Calculated properties

InGaAlSb3 (indium gallium aluminum antimonide) (P1, #1), neutral Al vacancy (site 1 of 2), 24 atoms per supercell, pure elements as reference / DFT (PBE) (remark: doubtful: it includes the strain energy of another functional's geometry) / formation energy 1.76 eV
cubic strontium titanium trioxide, neutral O self-interstitial, 40 atoms per supercell, pure elements as reference / SevenNet-l3i5 (machine-learned potential) / formation energy 3.91 eV